Computed values

Compound, Space group, Case, Functional, Remark, Depth of the highest filled level below the vacuum level [eV]
MgO, Fm-3m, "(110) surface, 16.3 Å slab, with a stepped cut in a cell of 4.20 × 5.93 Å", DFT (r2SCAN), may be a surface state, 5.42
Si (silicon), Fd-3m, "(211) face, 18.9 Å slab, relaxed in the 1×1 cell, a cut that shares one atomic plane's atoms between the two sides", DFT (r2SCAN), "may depend on the slab's thickness; the slab may have begun to change phase, so it may depend on the thickness; may be a surface state", 4.94